{"compound": "CaMgIn2", "space_group": "P4/mmm", "method": "r²SCAN", "Fermi-level density of states [per eV per atom]": 0.46}
{"compound": "Ca2Pd3Sn", "space_group": "R-3m", "method": "r²SCAN", "Fermi-level density of states [per eV per atom]": 0.26}
{"compound": "Y3Zn3Ge", "space_group": "Imm2", "method": "r²SCAN", "Fermi-level density of states [per eV per atom]": 0.63}
{"compound": "SrNi2Fe2O7", "space_group": "I4/mmm", "method": "r2SCAN+U", "Fermi-level density of states [per eV per atom]": 0.19}
{"compound": "Cu5Ga", "space_group": "P-62m", "method": "r²SCAN", "Fermi-level density of states [per eV per atom]": 0.27}
{"compound": "YScPd4Ga2", "space_group": "P-6m2", "method": "r²SCAN", "Fermi-level density of states [per eV per atom]": 0.55}
{"compound": "Ti3Ge", "space_group": "I-4", "method": "r²SCAN", "Fermi-level density of states [per eV per atom]": 0.82}
{"compound": "V3RuIr2", "space_group": "P4/mmm", "method": "r²SCAN", "Fermi-level density of states [per eV per atom]": 0.86}
{"compound": "LaNi3PdGa", "space_group": "P2/m", "method": "r²SCAN", "Fermi-level density of states [per eV per atom]": 0.39}
{"compound": "Ba4Ga3Si20 clathrate", "method": "r²SCAN", "Fermi-level density of states [per eV per atom]": 0.59}
{"compound": "Mn3FeP4", "space_group": "Pm", "method": "r²SCAN", "Fermi-level density of states [per eV per atom]": 0.36}
{"compound": "Sr3Pd7Pt2", "space_group": "R-3m", "method": "r²SCAN", "Fermi-level density of states [per eV per atom]": 0.92}
{"compound": "Mg5Ga4Sn", "space_group": "P4/mmm", "method": "r²SCAN", "Fermi-level density of states [per eV per atom]": 0.34}
{"compound": "Ba3Ag4", "space_group": "C2/m", "method": "r²SCAN", "Fermi-level density of states [per eV per atom]": 0.65}
{"compound": "Fe3IrPd12", "space_group": "P4/mmm", "method": "r²SCAN", "Fermi-level density of states [per eV per atom]": 0.69}
{"compound": "thallium monotelluride", "space_group": "I4/mcm", "method": "r2SCAN+rVV10", "Fermi-level density of states [per eV per atom]": 0.29}
{"compound": "Mo4Rh3Pt2", "space_group": "C2/m", "method": "r²SCAN", "Fermi-level density of states [per eV per atom]": 0.70}
{"compound": "YPdZnGe2", "space_group": "I-4m2", "method": "r²SCAN", "Fermi-level density of states [per eV per atom]": 0.20}
{"compound": "La3Mg2Sn4", "space_group": "C2/m", "method": "r²SCAN", "Fermi-level density of states [per eV per atom]": 0.42}
{"compound": "HfRh6SiP3", "space_group": "P-6", "method": "r²SCAN", "Fermi-level density of states [per eV per atom]": 0.30}
{"compound": "WCo2Ir", "space_group": "Ama2", "method": "r²SCAN", "Fermi-level density of states [per eV per atom]": 0.61}
{"compound": "La3Zn", "space_group": "Immm", "method": "r²SCAN", "Fermi-level density of states [per eV per atom]": 1.05}
{"compound": "Sr2RhAuC", "space_group": "P4/mmm", "method": "r²SCAN", "Fermi-level density of states [per eV per atom]": 0.31}
{"compound": "Pd6Au3Sb", "space_group": "P2_1/m", "method": "r²SCAN", "Fermi-level density of states [per eV per atom]": 0.34}